First-principles data

MoSeTe (P-6m2), P-6m2 ordered phase, 7% dissimilar pairs by LDA (remark: doubtful: the gap is so narrow that the bands may be inverted) => conduction-band effective mass 0.64 mₑ
ZrCa2GeO6 (Amm2) by optB86b-vdW => conduction-band effective mass 0.44 mₑ
TiHfLaLiO6 (F-43m) by r2SCAN => conduction-band effective mass 0.67 mₑ
Zn8S5Se3 (P3m1), +1% biaxial strain in the (0001) plane by PBEsol => conduction-band effective mass 0.14 mₑ
BAl3PSbAs2 (Amm2) by vdW-DF2 (remark: doubtful) => conduction-band effective mass 0.25 mₑ
K2MnS2 (Ibam), -1.6% uniaxial strain along [100] by PBEsol (remark: doubtful) => conduction-band effective mass 4.28 mₑ
BaNCTeCl (P21/m), biaxially strained by -1.2% in the (100) plane by PBE => conduction-band effective mass 1.61 mₑ
AlB3N4 (P-6m2) by r²SCAN+rVV10 => conduction-band effective mass 0.89 mₑ
SnPbCs2I6 (Pmc21), biaxially strained by +0.75% in the (001) plane by LDA => conduction-band effective mass 0.47 mₑ
GeC7 (P-43m), (001) biaxial strain, ε∥ = +1%, ε⊥ = 0 by PBEsol => conduction-band effective mass 0.42 mₑ
Sr2ScNbO6 (Amm2) by PBEsol => conduction-band effective mass 1.11 mₑ
Ga6P5As (P-4m2) by PBEsol (remark: doubtful) => conduction-band effective mass 0.37 mₑ
Ta2O5 (Cmmm), +1.5% uniaxial strain along [100] by PW91 (remark: doubtful) => conduction-band effective mass 0.40 mₑ
CdSc2S4 (P1) by PBE => conduction-band effective mass 1.98 mₑ
Mo3WS6Se2 (Pm), +1% [010] uniaxial strain by r²SCAN+D3(BJ) (remark: doubtful) => conduction-band effective mass 0.66 mₑ
Ge2TeSe, isolated sheet by PBE => conduction-band effective mass 0.12 mₑ
InB2N3 (P3m1), -3.6% [0001] uniaxial strain by PBEsol => conduction-band effective mass 0.49 mₑ
Mg2SrN2 (P4mm) by LDA => conduction-band effective mass 0.23 mₑ
LiLaTi2O6 (I-42m) by r2SCAN (remark: doubtful) => conduction-band effective mass 0.77 mₑ
Al4CdZnO8 (F-43m) by r2SCAN => conduction-band effective mass 0.35 mₑ
AgBiCl4, sheet, +4% uniaxial strain along a shortest lattice vector by LDA => conduction-band effective mass 0.51 mₑ
SnK2Cl6 (Fm-3m), +1.2% [110] uniaxial strain by LDA => conduction-band effective mass 0.37 mₑ
tetragonal TiBaO3 (P4mm), under uniaxial strain of -4.5% in the [001] direction, other dimensions fixed by PBE => conduction-band effective mass 0.61 mₑ [experiment: TiBaO3 (P4mm): electron mass 6.5 m_e (n-type)]
GeSi2O6 (C222) by PBEsol => conduction-band effective mass 0.54 mₑ
BiNbK2O6 (R3) by PBEsol (remark: doubtful) => conduction-band effective mass 0.65 mₑ
YScGaN3 (Imm2), +3% biaxial strain in the (001) plane by PBEsol (remark: doubtful) => conduction-band effective mass 0.40 mₑ
gamma-TaNO, -1% [010] uniaxial strain by PBEsol (remark: doubtful) => conduction-band effective mass 0.78 mₑ
ScSbI6 (R3) by vdW-DF-cx => conduction-band effective mass 2.22 mₑ
SnGeSi2O8 (Pmmm), under uniaxial strain of +2.4% in the [010] direction, other dimensions fixed by PBEsol => conduction-band effective mass 0.28 mₑ
WS2, sheet, +0.5% biaxial strain in its plane by PBEsol => conduction-band effective mass 0.29 mₑ
Ge5SiN8 (R-3m), biaxially strained by +2.25% in the (11-20) plane by PBE (remark: doubtful) => conduction-band effective mass 0.19 mₑ
Ge4SnSiN8 (R3m), -1% biaxial strain in the (0001) plane by PBEsol => conduction-band effective mass 0.40 mₑ